compound; case; functional; remark; dopant-induced shift of the lowest CBM sublevel [eV]; Bloch spectral weight of the lowest-lying level of the split CB edge [%]; ΔE of the second-lowest split CBM level (doped minus undoped) [eV]; spectral weight (split conduction band edge, 2nd-lowest level) [%]; energy shift due to doping of the third-lowest-lying level of the split conduction band bottom [eV]; spectral weight of the third-lowest level into which the conduction band edge splits [%]
4H-SiC (P63mc) with Te on 6.25% of the Si sites (3.0×10²¹ cm⁻³); periodic array of neutral dopants, site beside 4 C (quasi-cubic), at the undoped r2SCAN lattice, site symmetry m, no spin-orbit coupling; TASK on r2SCAN geometries; "not checked against measurements; its carriers are neither clearly free nor bound; the conduction band edge is ill-defined"; -1.830; 14; -0.219; 32; -0.044; 19